Crystal & Case & Method & Remark & Result \\
\hline
Ca$_{4}$Zr$_{3}$O$_{10}$ (Ruddlesden-Popper) & coherent (001) film at -2% biaxial strain, one P21/c domain, ideal R-P cell axes chosen so that a ≤ b, 0 K, strain held constant & r²SCAN+rVV10 with PBEsol's Born charges and ε∞ & not checked against measurements; the Ruddlesden-Popper cell can't hold tilts that may lower it & cross-plane relative permittivity ε$_{r}$ from the D–E chord between ±1 MV/cm 33.6; electric-field-induced polarisation normal to the film plane at 1 MV/cm 2.89 μC/cm²; stored energy density U (E = 1 MV/cm, out of plane) 1.44 J/cm³ \\
rutile-phase TiO$_{2}$ containing 1 In in place of Ti and 1 F in place of O per 16 formula units & single-domain Cm phase, lowest-energy configuration sampled, clamped at its stress-free lattice, 0 K, parent rutile axes ordered a ≤ b & r²SCAN+rVV10 with PBEsol's Born charges and ε∞ & this method missed its lab check; functionals disagree on how polar it is; the cell is polar, so this may be a frozen ferroelectric's response; undoped rutile TiO2 comes out much too soft & c-axis large-signal dielectric constant κ for a ±1 MV/cm field swing 291; polarization change ΔP from 0 to 1 MV/cm along the stiffer of the ±c directions 25.01 μC/cm²; charged energy density at 1 MV/cm along c, in the less polarisable sense 9.22 J/cm³; ΔP$_{c}$ at 1 MV/cm (E ∥ c, softer sense) 26.32 μC/cm²; energy storage density at 1 MV/cm in the softer direction along the c axis 9.08 J/cm³ \\
perovskite BaTiO$_{3}$ with 2 K for Ba and 2 Nb for Ti per 8 formula units & one SQS model, zero stress, Cm phase, pseudocubic setting a ≤ b ≤ c, monodomain state at 0 K, mechanically clamped & PBEsol & the same calculation in r2SCAN+rVV10 missed its lab check; the cell is polar, so this may be a frozen ferroelectric's response & large-signal ε$_{r}$ (E ∥ b, ±1 MV/cm) 109; polarization change ΔP along b under a field of 1 MV/cm applied in the stiffer sense 8.46 μC/cm²; energy storage density at 1 MV/cm along b, in the stiffer direction 3.68 J/cm³; ΔP$_{b}$ from 0 to 1 MV/cm (E ∥ b, softer sense) 10.74 μC/cm²; stored energy density at 1 MV/cm along the b axis for the softer field polarity 5.30 J/cm³ \\
Y/P co-substituted anatase TiO$_{2}$ with 1 Y and 1 P on the Ti sublattice per 16 f.u. & lowest-energy arrangement found, stress-free relaxation, space group Pm, anatase axes a ≤ b, mechanically clamped single domain at 0 K & LDA & the same calculation in r2SCAN+rVV10 missed its lab check; the cell is polar, so this may be a frozen ferroelectric's response & secant permittivity along a between ±1 MV/cm 53.6; electric-field-induced polarisation in the a direction at 1 MV/cm 4.66 μC/cm²; dielectric energy density under a field of 1 MV/cm applied along a 2.22 J/cm³ \\
(Al_Mg)_1(N_O)_1 in rock-salt MgO, 16-f.u. cell & minimum-energy arrangement found, unstressed, SG I4mm, axes of the pseudocubic cell labeled a ≤ b ≤ c, single domain, T = 0 K, fixed strain & PBEsol & not checked against measurements; r2SCAN+rVV10 misses the rise in permittivity seen in real (Be,Mg)O films & c-axis large-signal dielectric constant κ for a ±1 MV/cm field swing 11.6; P$_{ind}$ along c (E = 1 MV/cm) 0.94 μC/cm²; energy-storage density W at E = 1 MV/cm (E ∥ c) 0.47 J/cm³ \\
perovskite-type SrZrO$_{3}$ in which silicon replaces 1 of the zirconium atoms in 8 formula units & zero-stress R$\bar{3}$ structure, a$_{pc}$ ≤ b$_{pc}$ ≤ c$_{pc}$, single domain, fixed strain, T = 0 K & PBEsol & not checked against measurements & c-axis large-signal dielectric constant κ for a ±1 MV/cm field swing 49.5; P$_{ind}$ along c (E = 1 MV/cm) 4.29 μC/cm²; energy-storage density W at E = 1 MV/cm (E ∥ c) 2.13 J/cm³ \\
anatase TiO2 with 1 Dy for Ti and 1 interstitial H in 16 formula units & lowest arrangement found, stress-free, space group Pm, the ideal anatase cell's axes a ≤ b, single domain at 0 K and fixed strain & PBEsol & the same calculation in r2SCAN+rVV10 missed its lab check; functionals disagree on whether it's polar & secant permittivity along a between ±1 MV/cm 59.5; electric-field-induced polarisation in the a direction at 1 MV/cm 5.18 μC/cm²; dielectric energy density under a field of 1 MV/cm applied along a 2.55 J/cm³ \\
rutile TiO2 with 4 P for Ti and 1 Ti vacancy in 12 formula units & lowest arrangement found, stress-free, space group C2, the ideal rutile cell's axes a ≤ b, single domain at 0 K and fixed strain & LDA & the same calculation in r2SCAN+rVV10 missed its lab check; the rutile cell is partly reconstructed; undoped rutile TiO2 comes out much too soft & c-axis large-signal dielectric constant κ for a ±1 MV/cm field swing 20.0; P$_{ind}$ along c (E = 1 MV/cm) 1.68 μC/cm²; energy-storage density W at E = 1 MV/cm (E ∥ c) 0.84 J/cm³ \\
(La, Li) co-doped anatase TiO$_{2}$ (1 La_Ti + 1 Li_i in 16 f.u.) & lowest-energy config. found, stress = 0, SG P1, ideal anatase axes, a ≤ b, single domain, const. strain, T = 0 K & r²SCAN+rVV10 with PBEsol's Born charges and ε∞ & this method missed its lab check; the cell is polar, so this may be a frozen ferroelectric's response & large-signal ε$_{r}$ (E ∥ b, ±1 MV/cm) 50.7; polarization change ΔP along b under a field of 1 MV/cm applied in the stiffer sense 4.38 μC/cm²; energy storage density at 1 MV/cm along b, in the stiffer direction 2.18 J/cm³; ΔP$_{b}$ from 0 to 1 MV/cm (E ∥ b, softer sense) 4.42 μC/cm²; stored energy density at 1 MV/cm along the b axis for the softer field polarity 2.20 J/cm³ \\
perovskite-type BaZrO$_{3}$ in which tin replaces 2 of the zirconium atoms in 8 formula units & one quasi-random cell, stress-free, space group Cmcm, pseudocubic axes a ≤ b ≤ c, single domain at 0 K and fixed strain & PBEsol & not checked against measurements; its symmetry isn't settled & c-axis large-signal dielectric constant κ for a ±1 MV/cm field swing 43.9; P$_{ind}$ along c (E = 1 MV/cm) 3.79 μC/cm²; energy-storage density W at E = 1 MV/cm (E ∥ c) 1.88 J/cm³ \\
a (111) superlattice of perovskite BaTiO3 and CaTiO3 & 3 and 1 cation planes in turn, stress-free, space group P1, pseudocubic axes a ≤ b ≤ c, single domain at 0 K and fixed strain & PBEsol & the same calculation in r2SCAN+rVV10 missed its lab check; the cell is polar, so this may be a frozen ferroelectric's response & out-of-plane dielectric constant between fields of ±1 MV/cm 140; ΔP at 1 MV/cm normal to the layers, stiffer sense 8.07 μC/cm²; stored electrical energy per unit volume at 1 MV/cm normal to the layers, in the stiffer sense 3.51 J/cm³; polarization change ΔP from a field of 1 MV/cm perpendicular to the layers, in the softer sense 16.60 μC/cm²; W$_{st}$ at 1 MV/cm out of plane, in the softer sense 9.09 J/cm³ \\
perovskite CaTiO3 with 1 La for Ca and 1 Li for Ca in 8 formula units & lowest arrangement found, stress-free, space group Pm, pseudocubic axes a ≤ b ≤ c, single domain at 0 K and fixed strain & r²SCAN+rVV10 with PBEsol's Born charges and ε∞ & this method missed its lab check; the perovskite cell's tilts and polarity may come from its cation order; seems to include a switch that may be irreversible; the cell is polar, so this may be a frozen ferroelectric's response; r2SCAN+rVV10 overestimates undoped CaTiO3's permittivity & large-signal ε$_{r}$ (E ∥ b, ±1 MV/cm) 161; polarization change ΔP along b under a field of 1 MV/cm applied in the stiffer sense 9.11 μC/cm²; energy storage density at 1 MV/cm along b, in the stiffer direction 4.01 J/cm³; ΔP$_{b}$ from 0 to 1 MV/cm (E ∥ b, softer sense) 19.23 μC/cm²; stored energy density at 1 MV/cm along the b axis for the softer field polarity 8.97 J/cm³ \\
Zn/Ta co-substituted anatase TiO$_{2}$ with 4 Zn and 8 Ta on the Ti sublattice per 12 f.u. & stress-free P$\bar{1}$ cell, most stable atomic arrangement found, axes from the ideal anatase lattice (a ≤ b), evaluated for a single domain at 0 K with strain clamped & LDA & the same calculation in r2SCAN+rVV10 missed its lab check & large-signal ε$_{r}$ (E ∥ b, ±1 MV/cm) 24.2; induced polarization ΔP along b at E = 1 MV/cm 2.06 μC/cm²; energy-storage density W at E = 1 MV/cm (E ∥ b) 1.03 J/cm³ \\
rock-salt MgO:B,Li with 1 B_Mg and 1 Li_Mg in 16 formula units & lowest-energy configuration found, relaxed at zero stress, space group Cm, pseudocubic axes a ≤ b ≤ c, single domain, clamped, 0 K & LDA & not checked against measurements; r2SCAN+rVV10 misses the rise in permittivity seen in real (Be,Mg)O films & c-axis large-signal dielectric constant κ for a ±1 MV/cm field swing 10.0; P$_{ind}$ along c (E = 1 MV/cm) 0.80 μC/cm²; energy-storage density W at E = 1 MV/cm (E ∥ c) 0.40 J/cm³ \\
(001)-oriented BaTiO$_{3}$/CaTiO$_{3}$ perovskite superlattice & 1 and 1 cation planes in turn, stress-free, space group Pmm2, pseudocubic axes a ≤ b, single domain at 0 K and fixed strain & r²SCAN+rVV10 with PBEsol's Born charges and ε∞ & this method missed its lab check; the cell is polar, so this may be a frozen ferroelectric's response & out-of-plane dielectric constant between fields of ±1 MV/cm 115; change in cross-plane polarization from 0 to 1 MV/cm 10.08 μC/cm²; energy storage density at 1 MV/cm perpendicular to the layers 4.71 J/cm³ \\
perovskite-type SrZrO$_{3}$ in which cerium replaces 1 of the zirconium atoms in 8 formula units & zero-stress P$\bar{1}$ structure, a$_{pc}$ ≤ b$_{pc}$ ≤ c$_{pc}$, single domain, fixed strain, T = 0 K & LDA & not checked against measurements & secant permittivity along a between ±1 MV/cm 37.8; electric-field-induced polarisation in the a direction at 1 MV/cm 3.26 μC/cm²; dielectric energy density under a field of 1 MV/cm applied along a 1.63 J/cm³ \\
rutile-phase TiO$_{2}$ containing 1 Lu in place of Ti and 1 F in place of O per 16 formula units & single-domain Cm phase, lowest-energy configuration sampled, clamped at its stress-free lattice, 0 K, parent rutile axes ordered a ≤ b & r²SCAN+rVV10 with PBEsol's Born charges and ε∞ & this method missed its lab check; the rutile cell can't hold a distortion that may lower it; the cell is polar, so this may be a frozen ferroelectric's response; undoped rutile TiO2 comes out much too soft & c-axis large-signal dielectric constant κ for a ±1 MV/cm field swing 314; polarization change ΔP from 0 to 1 MV/cm along the stiffer of the ±c directions 26.21 μC/cm²; charged energy density at 1 MV/cm along c, in the less polarisable sense 8.37 J/cm³; ΔP$_{c}$ at 1 MV/cm (E ∥ c, softer sense) 29.17 μC/cm²; energy storage density at 1 MV/cm in the softer direction along the c axis 9.73 J/cm³ \\
perovskite CaTiO$_{3}$:Na,Nb (2 Na_Ca + 2 Nb_Ti per 8 f.u.) & single quasirandom supercell, lattice fixed at its zero-stress parameters, P1 symmetry, a ≤ b ≤ c in pseudocubic notation, single-domain state at 0 K & LDA & the same calculation in r2SCAN+rVV10 missed its lab check; the perovskite cell's tilts and polarity may come from its cation order; the cell is polar, so this may be a frozen ferroelectric's response; r2SCAN+rVV10 overestimates undoped CaTiO3's permittivity & secant permittivity along a between ±1 MV/cm 107; ΔP$_{a}$ at E = 1 MV/cm (stiffer polarity) 8.98 μC/cm²; energy storage density (ESD) at 1 MV/cm in the stiffer of the ±a directions 4.15 J/cm³; P(1 MV/cm) − P(0) along a in the softer sense 9.78 μC/cm²; a-axis stored energy density U at 1 MV/cm for the softer polarity 4.53 J/cm³ \\
rock-salt MgO with 1 Zn for Mg in 16 formula units & stress-free, space group Im-3m, pseudocubic axes a ≤ b ≤ c, single domain at 0 K and fixed strain & PBEsol & not checked against measurements; r2SCAN+rVV10 misses the rise in permittivity seen in real (Be,Mg)O films & c-axis large-signal dielectric constant κ for a ±1 MV/cm field swing 10.7; P$_{ind}$ along c (E = 1 MV/cm) 0.86 μC/cm²; energy-storage density W at E = 1 MV/cm (E ∥ c) 0.43 J/cm³ \\